Simulation summary

Compound & Symmetry & System & Functional & Remark & Energy relative to the Cm order [meV/atom] \\
\hline
WMoN2 & Pmma & - & PBE & doubtful: it includes the strain energy of another functional's geometry & 6.748 \\
ordered Ga₀.₅Al₀.₅As & #26 & - & PBEsol & - & 0.585 \\
ordered NbAs₀.₇₅P₀.₂₅ & #1 & P1 ordering, 38% unlike pairs & r2SCAN & - & 0.273 \\
InGaAlAs₃ & #1 & - & revTPSS & doubtful: it includes the strain energy of another functional's geometry & 2.410 \\
ordered Sc₀.₅Al₀.₅N & #12 & - & BLYP & doubtful: it includes the strain energy of another functional's geometry & -18.20 \\
Zr8C3N5 & C2/m & C2/m order with 54% unlike pairs & RPBE & doubtful: it includes the strain energy of another functional's geometry & -10.13 \\
Ge₂BiSbTe₅ & #1 & P1 ordering, 33% unlike pairs & r2SCAN+SOC & doubtful: it includes the strain energy of another functional's geometry & -4.170 \\